DFT results

wurtzite CdTe (space group P63mc), (10-10) surface, 8.1 Å film; PW91; CBM depth below vacuum 3.95 eV; vs expt.: CdTe (zinc blende, F-43m): electron affinity = 4.28 eV (300 K)
Pb2SSe (space group P4/mmm), (110) surface, 12.0 Å film; HSE06@PBE; CBM depth below vacuum 3.27 eV
Sn3SeTe2 (space group P-3m1), (11-20) facet, 4.5 Å slab; DFT-HSE06; CBM depth below vacuum 3.58 eV
Ge-III, (0 0 1) facet, 8.9 Å slab, dangling bonds saturated with H; HSE06@PBE; CBM depth below vacuum 3.58 eV
GeSi3C (space group Cm), (0 1 0) facet, 3.5 Å slab; DFT-r2SCAN; CBM depth below vacuum 4.31 eV
BiSb3Se2Te4, sheet; DFT-PBEsol; CBM depth below vacuum 4.45 eV
ZnSiN2 (space group P3m1), (11-20) facet, 6.1 Å slab; DFT (LDA); CBM depth below vacuum 4.43 eV
ZnCd2Se2Te (space group P3m1), (11-20) facet, 6.6 Å slab; HSE06@PBE; CBM depth below vacuum 3.76 eV
In2PSb (space group R3m), (11-20) surface, 8.8 Å film; DFT-PBE; CBM depth below vacuum 3.89 eV
SnMgO2 (space group P4/nmm), (1 0 0) facet, 6.2 Å slab; PBE+D3; CBM depth below vacuum 3.72 eV
InTaO4, (001)-oriented film, approximately 8 Å thick, with Te on the outermost O sites; revTPSS; CBM depth below vacuum 4.54 eV
SiGe (space group Pmma), (100) surface, 9.9 Å film, hydrogen-capped; DFT-PBE; CBM depth below vacuum 3.44 eV
ordered Sc0.75In0.25N (space group I4/mmm), (1 0 0) facet, 4.5 Å slab; DFT-PBEsol; CBM depth below vacuum 2.61 eV
ordered PbI1.75Br0.25, 2D form; DFT (LDA); CBM depth below vacuum 4.08 eV
TiSiC2 (space group P3m1), (11-20) facet, 8.1 Å slab; HSEsol; CBM depth below vacuum 3.03 eV
ZrO2 (space group Pca21), (100) surface, 7.9 Å film; DFT (LDA); CBM depth below vacuum 4.27 eV; vs expt.: ZrO2 (phase not stated): electron affinity = 2.4 eV